DFT-r2SCAN gives IrNiCu3Al5 in Cm, no. 8 (shear strain of +1.5% between the [100] and [010] directions) a mean NN distance of 2.451 Å, a shortest Al–neighbor distance in the first coordination shell of 2.428 Å and a distance from Al to its farthest first-shell neighbor of 2.960 Å. DFT-r2SCAN gives Cs2GeCl3Br in I4mm (on the lattice of Cs2SnCl3Br) a mean NN distance of 2.972 Å and an average of the 6 shortest interatomic distances from the Ge site of 2.761 Å. DFT-HSE06 gives zincblende MgSe (shear strain of +1.12% between the [001] and [110] directions) a mean NN distance of 2.575 Å, a shortest Mg–neighbor distance in the first coordination shell of 2.575 Å and a distance from Mg to its farthest first-shell neighbor of 2.582 Å. DFT-r2SCAN gives Pt3In2 in P6_3/mmc, no. 194 (shear strain of +3.6% between the [0001] and [11-20] directions) a mean NN distance of 2.732 Å, a shortest Pt–neighbor distance in the first coordination shell of 2.701 Å and a distance from Pt to its farthest first-shell neighbor of 3.028 Å. DFT-r2SCAN predicts that BaNiS3 in P6_3/mmc, no. 194 (fixed BaPdS3 cell) has a mean NN distance of 2.513 Å and an average of the 6 shortest interatomic distances from the Ni site of 2.305 Å. DFT-r2SCAN gives SrZnSn in P-6m2, no. 187 (fixed SrAgSn cell) a mean NN distance of 3.044 Å and an average of the 3 shortest interatomic distances from the Zn site of 2.833 Å. DFT-r2SCAN predicts that Hf2Ge in I4/mcm, no. 140 (uniaxial strain ∥ [001]: +1.5%, transverse dimensions constant) has a mean NN distance of 2.783 Å, a shortest Ge–neighbor distance in the first coordination shell of 2.687 Å and a distance from Ge to its farthest first-shell neighbor of 2.831 Å. DFT-PBEsol predicts that ZnSiN2 in R3m (on the lattice of ZnGeN2) has a mean NN distance of 1.821 Å and an average of the 4 shortest interatomic distances from the Si site of 1.878 Å. r²SCAN+rVV10 gives Mo2GeSe6 in C2/m (on the lattice of Mo2PtSe6) a mean NN distance of 2.524 Å and an average of the 6 shortest interatomic distances from the Ge site of 2.534 Å. DFT-r2SCAN gives Ge4Si7C in P3m1, no. 156 (under biaxial strain of +1.5% in the (0001) plane, other dimensions fixed) a mean NN distance of 2.301 Å, a shortest C–neighbor distance in the first coordination shell of 2.019 Å and a distance from C to its farthest first-shell neighbor of 2.289 Å. DFT-PBEsol gives Fe3Co2 in P-3m1, no. 164 (under biaxial strain of -4.5% in the (0001) plane, other dimensions fixed) a mean NN distance of 2.269 Å, a shortest Fe–neighbor distance in the first coordination shell of 2.256 Å and a distance from Fe to its farthest first-shell neighbor of 2.727 Å. DFT-r2SCAN predicts that MoAg in Pmma, no. 51 (fixed MoPt cell) has a mean NN distance of 2.635 Å and an average of the 12 shortest interatomic distances from the Ag site of 2.787 Å.